Calculated properties

Formula; Symmetry; System; Theory; Remark; Result
BeHg₂Te₃; P1, no. 1; Cd substituting for Hg (site 2 of 4), on 1 of 8 sublattice sites; r²SCAN; -; "lattice constant a 4.415 Å; lattice constant b 7.728 Å; lattice constant c 11.73 Å; mean distance from the doped site to its 4 nearest neighbours 2.812 Å; change in volume per atom -0.031 %"
FeIr2Rh; Pmm2; (110) surface, 4.3 Å film; HSE; "not the ground state; doubtful"; work function 5.16 eV